vdW-DF-cx run on ZrTi3Fe4 in P4/mmm, #123 (remark: doubtful) finished: electronic density of states near the Fermi level (within about 0.4 eV) = 0.598 states/eV per atom
r2SCAN run on NbVC (010) in Pnma, #62, 8.9 Å film finished: average distance from each atom to its closest neighbor = 2.039 Å, extent of the slab's atomic coordinates along the surface normal = 7.442 Å, shortest interatomic distance = 1.965 Å
optB88-vdW run on Sc5RhAg4 in P4/mmm, (101) surface, 13.0 Å film (remark: doubtful: it includes the strain energy of another functional's geometry) finished: surface energy = 1.5 J/m2
sX-LDA run on YAuIn in P31m, #157 finished: electronic density of states near the Fermi level (within about 0.4 eV) = 0.413 states/eV per atom
optB88-vdW run on BaGa2Ge2 (010) in Cmcm, #63, 10.7 Å film (remark: doubtful: it includes the strain energy of another functional's geometry) finished: surface energy = 0.7 J/m2
r2SCAN+rVV10 run on Ti3Te2 in I4/mmm, #139, sheet, 1 layer (remark: doubtful: it includes the strain energy of another functional's geometry) finished: heat of formation = -0.6 eV/atom
PBEsol run on Sc2In2AlN5 in R-3m, #166, titanium at the scandium position, 1 in 8 (remark: doubtful) finished: total spin moment ms of the cell = 0.116 μB, max. atomic spin moment ms = 0.056 μB
HSE12 run on Ta3Pd in Pm-3n, Au substituting for Pd, 1 in 8 finished: electronic density of states near the Fermi level (within about 0.4 eV) = 0.732 states/eV per atom
r2SCAN+D3(BJ)+SOC run on BaPt2Al2 in I4/mmm, (100) surface, 8.5 Å film (remark: doubtful: it includes the strain energy of another functional's geometry) finished: surface energy = 1.3 J/m2
MACE-MPA-0 (machine-learned potential) run on SrAg2AuGa4 in I4/mmm, #139 finished: K0 = 55 GPa
PBEsol run on Zr2Pt2GaBi in I-42d, #122, mercury at the gallium position, 1 in 4 finished: theoretical max. energy gap near EF = 0.829 eV, theoretical occupied-unoccupied gap = 0.000 eV
r2SCAN run on LaCuO2 in P63/mmc, #194, lutetium at the lanthanum position, 1 in 8 finished: theoretical max. energy gap near EF = 2.738 eV, theoretical occupied-unoccupied gap = 2.738 eV
r2SCAN+SOC run on Ba2Rh3IrSn4 in P-4m2, #115, neutral native iridium interstitial, 30-atom cell finished: electronic density of states near the Fermi level (within about 0.4 eV) = 0.560 states/eV per atom
HSE06 run on Cs2AgFeCl6 (110) in Fm-3m, #225, 7.1 Å film (remark: not the ground state) finished: average distance from each atom to its closest neighbor = 2.665 Å, extent of the slab's atomic coordinates along the surface normal = 6.922 Å, shortest interatomic distance = 2.244 Å
LDA run on Pb2GeTe2Se in C2/c (remark: doubtful) finished: direction-averaged hole mass mh (harmonic mean) = 0.079 m_e
r2SCAN run on Ta5Nb3W8 in Cmm2, #35, hafnium at the tantalum position (site 5 of 5), 6.67% Hf finished: a-axis lattice constant = 3.225 Å, b-axis lattice constant = 4.600 Å, lattice constant c = 36.30 Å, average distance from the dopant site to its 8 nearest neighbors = 2.830 Å, change in average atomic volume = 0.328 %
HSE06 run on SnSiC4N8 in P-43m, #215 finished: theoretical band gap = 5.3 eV
PBEsol run on SrCd6Zn2Ag2 in Amm2 (remark: doubtful) finished: formation energy referenced to the P-6m2 phases of SrCd6Zn4 and SrCd6Ag4 = 2.077 meV per atom
LDA run on 1T-Ta2CS2, sheet, 3 layers finished: work function φ = 5.6 eV
r2SCAN run on Co4Ni3 in P63/m, #176 finished: cell volume per atom = 11 Å³/atom
PBEsol run on PbSnSe2 (001) in P4/nmm, #129, 12.1 Å film finished: surface energy = 0.2 J/m2
LDA run on WAs4 in C2/c, #15 finished: electronic density of states near the Fermi level (within about 0.4 eV) = 0.315 states/eV per atom
LDA run on CdIn2Se4 in Fmm2, #42, tin at the indium position (site 2 of 2), 1 in 8 (remark: doubtful: it includes the strain energy of another functional's geometry) finished: energy of substitution = 1.1 eV
r2SCAN+D3(BJ) run on Cs3RbNa2As2 in P3m1, #156 (remark: doubtful: it includes the strain energy of another functional's geometry) finished: heat of formation = -0.5 eV/atom